Calculated properties

Formula & Space group & System & Theory & Remark & Result & experimental value \\
\hline
Ba$_2$MgInGe$_2$ & Pmm2 & substitutional Mn on the Mg site, 1-in-4 replacement & GGA-PBE & - & D(E) averaged from about 0.4 eV below to about 0.4 eV above E$_F$ 0.478 states/eV per atom; spin polarisation near the Fermi level -11.45 %; total spin magnetic moment of the cell 3.567 μ_B; largest single-site spin moment (m$_{max}$) 3.955 μ_B & - \\
HfTi3N4 & Pm-3m & - & GGA-PBEsol & - & D(E) averaged from about 0.4 eV below to about 0.4 eV above E$_F$ 0.409 states/eV per atom & - \\
Ni$_6$InAs & P4/mmm & substitutional Al on the In site, 1-in-4 replacement & DFT-LDA & - & D(E) averaged from about 0.4 eV below to about 0.4 eV above E$_F$ 0.701 states/eV per atom & - \\
MgIr$_2$Si & Fm$\bar{3}$m & - & GGA-PBEsol & - & D(E) averaged from about 0.4 eV below to about 0.4 eV above E$_F$ 0.442 states/eV per atom & - \\
CoNi$_3$Si$_4$ & R3 & - & GGA-PBEsol & doubtful: the average over energy may be far from the value at the Fermi level itself, and can even change the other way & D(E) averaged from about 0.4 eV below to about 0.4 eV above E$_F$ 0.345 states/eV per atom & - \\
Sc3B5As4P4 & Pm & - & GGA-PBEsol & - & D(E) averaged from about 0.4 eV below to about 0.4 eV above E$_F$ 0.307 states/eV per atom & - \\
ScInZr$_2$N$_4$ & R3m & - & r2SCAN+rVV10 & - & D(E) averaged from about 0.4 eV below to about 0.4 eV above E$_F$ 0.162 states/eV per atom & - \\
Sn$_3$GeTe$_2$S$_2$Se$_4$ & - & nanosheet & GGA-PBEsol & - & D(E) averaged from about 0.4 eV below to about 0.4 eV above E$_F$ 0.234 states/eV per atom & - \\
Ta$_5$NbN$_6$ & P$\bar{6}$ & - & GGA-PBE & - & D(E) averaged from about 0.4 eV below to about 0.4 eV above E$_F$ 0.108 states/eV per atom & - \\
Ta2NbV3N6 & P31m & - & vdW-DF-cx & - & D(E) averaged from about 0.4 eV below to about 0.4 eV above E$_F$ 0.532 states/eV per atom & - \\
TaNb$_2$CN$_2$ & Immm & substitutional Hf on the Nb site, Hf doping level: 25% & GGA-PBE & - & D(E) averaged from about 0.4 eV below to about 0.4 eV above E$_F$ 0.376 states/eV per atom & - \\
body-centered cubic molybdenum & - & - & GGA-PBE & - & D(E) averaged from about 0.4 eV below to about 0.4 eV above E$_F$ 0.656 states/eV per atom; Voigt–Reuss–Hill shear modulus 115.5 GPa; E$_{VRH}$ 301.7 GPa; stiffness matrix element C11 456.1 GPa; stiffness matrix element C12 161.3 GPa; stiffness matrix element C44 98.04 GPa & shear modulus = 120 GPa (bcc), Young's modulus = 343 GPa (298 K, wire), C11 = 460 GPa (bcc), C12 = 176 GPa (single crystal, 293 K, ultrasonic), C44 = 110 GPa (single crystal, 293 K, ultrasonic) \\